Compound & Space group & Theory & Largest atomic magnetic moment [Bohr magnetons] & Magnetization [T] & Energy advantage of parallel spin alignment over the best alternative arrangement [meV per magnetic atom] \\
\hline
KMn2Cr2O8 & Cm & r2SCAN & 2.56 & 0.00 & -11 \\